Simulation summary

- H interstitial in 1:4:1 (In:Ga:Zn) amorphous In-Ga-Zn oxide, q = -1, d(H–Ga) = 1.57 Å, 1.81 Å, d_min(H···O) = 2.25 Å: DFT-r2SCAN (remark: a learned potential made the glass; this method's wavenumbers just missed their lab check) highest harmonic wavenumber of H 1956 cm-1, Bader charge of H -0.45 e
- one H trapped in an O vacancy in amorphous Ga2O3, Ga-bound H in charge state +1, bond length 1.56 Å, min. H···O separation 2.79 Å: DFT-r2SCAN (remark: a learned potential made the glass; this method's wavenumbers just missed their lab check) highest harmonic wavenumber of H 1888 cm-1, Bader charge of H -0.42 e
- H interstitial in amorphous In-Ga-O (In:Ga = 3:1), q = -1, d(H–In) = 1.79 Å, 1.88 Å, d_min(H···O) = 2.51 Å: DFT-r2SCAN (remark: a learned potential made the glass; this method's wavenumbers just missed their lab check) highest harmonic wavenumber of H 1749 cm-1, Bader charge of H -0.42 e
- H_O in a-GaZnO (Ga:Zn = 1:1), q = -1, d(H–Zn) = 1.58 Å, 1.89 Å, d_min(H···O) = 2.61 Å: DFT-r2SCAN (remark: a learned potential made the glass; this method's wavenumbers just missed their lab check) highest harmonic wavenumber of H 1640 cm-1, Bader charge of H -0.43 e
- H interstitial in 3:1:2 (In:Ga:Zn) amorphous In-Ga-Zn oxide, In-bound H in charge state -1, bond length 1.74 Å, min. H···O separation 2.37 Å: DFT-r2SCAN (remark: a learned potential made the glass; this method's wavenumbers just missed their lab check) highest harmonic wavenumber of H 1690 cm-1, Bader charge of H -0.37 e
- interstitial H in amorphous In-Zn oxide (In:Zn = 5:1), charge -1, with H bonded to Zn at 1.78 Å, In at 1.88 Å, and 2.65 Å from the nearest O: DFT-r2SCAN (remark: a learned potential made the glass; this method's wavenumbers just missed their lab check) highest harmonic wavenumber of H 1275 cm-1, Bader charge of H -0.43 e
- an O vacancy holding one H in amorphous In-W oxide (In:W = 14:1), charge +1, with H bonded to W at 1.88 Å, In at 2.05 Å, In at 2.27 Å, and 2.43 Å from the nearest O: DFT-r2SCAN (remark: a learned potential made the glass; this method's wavenumbers just missed their lab check) highest harmonic wavenumber of H 1549 cm-1, Bader charge of H -0.50 e
- H_O in a-GaZnO (Ga:Zn = 5:1), q = +1, d(H–Ga) = 1.64 Å, 1.94 Å, d_min(H···O) = 2.60 Å: DFT-r2SCAN (remark: a learned potential made the glass; this method's wavenumbers just missed their lab check) highest harmonic wavenumber of H 1577 cm-1, Bader charge of H -0.45 e
- V_OH defect (one H inside an O vacancy) in a-In-Ga-Zn-O with In:Ga:Zn = 4:1:1, charge -1, H coordinated by Zn at 1.62 Å and In at 2.14 Å, nearest-neighbour O of H at 2.55 Å: DFT-r2SCAN (remark: a learned potential made the glass; this method's wavenumbers just missed their lab check) highest harmonic wavenumber of H 1553 cm-1, Bader charge of H -0.49 e
- H_O in low-density a-InGaZnO4 (5.53 g/cm³), charge -1, H coordinated by Zn at 1.71 Å and In at 2.15 Å, nearest-neighbour O of H at 2.63 Å: DFT-r2SCAN (remark: a learned potential made the glass; this method's wavenumbers just missed their lab check) highest harmonic wavenumber of H 1168 cm-1, Bader charge of H -0.46 e
- H interstitial in amorphous Ga-Zn-O (Ga:Zn = 1:5), q = -1, d(H–Zn) = 1.69 Å, 2.01 Å, d_min(H···O) = 2.61 Å: DFT-r2SCAN (remark: a learned potential made the glass; this method's wavenumbers just missed their lab check) highest harmonic wavenumber of H 1312 cm-1, Bader charge of H -0.48 e
- an O vacancy holding one H in amorphous In-Ga-Zn oxide (In:Ga:Zn = 5:1:3), charge +1, with H bonded to In at 1.89 Å, In at 2.06 Å, and 2.80 Å from the nearest O: DFT-r2SCAN (remark: a learned potential made the glass; this method's wavenumbers just missed their lab check) highest harmonic wavenumber of H 1336 cm-1, Bader charge of H -0.46 e
- an O vacancy holding one H in amorphous In-Zn oxide (In:Zn = 2:1), charge -1, with H bonded to In at 1.97 Å, In at 2.07 Å, In at 2.24 Å, and 2.53 Å from the nearest O: DFT-r2SCAN (remark: a learned potential made the glass; this method's wavenumbers just missed their lab check) highest harmonic wavenumber of H 1184 cm-1, Bader charge of H -0.52 e
- an O vacancy holding one H in amorphous In-Ga oxide (In:Ga = 2:1), charge +1, with H bonded to Ga at 1.90 Å, In at 1.95 Å, In at 2.43 Å, and 2.47 Å from the nearest O: DFT-r2SCAN (remark: a learned potential made the glass; this method's wavenumbers just missed their lab check) highest harmonic wavenumber of H 1183 cm-1, Bader charge of H -0.49 e
- V_OH defect (one H inside an O vacancy) in a-In-Ga-Zn-O with In:Ga:Zn = 5:1:6, charge -1, H coordinated by Ga at 1.59 Å and In at 2.19 Å, nearest-neighbour O of H at 2.68 Å: DFT-r2SCAN (remark: a learned potential made the glass; this method's wavenumbers just missed their lab check) highest harmonic wavenumber of H 1724 cm-1, Bader charge of H -0.43 e
- V_OH defect (one H inside an O vacancy) in a-In-Ga-Zn-O with In:Ga:Zn = 3:1:1, charge -1, H coordinated by In at 1.75 Å and Zn at 1.99 Å, nearest-neighbour O of H at 2.41 Å: DFT-r2SCAN (remark: a learned potential made the glass; this method's wavenumbers just missed their lab check) highest harmonic wavenumber of H 1712 cm-1, Bader charge of H -0.41 e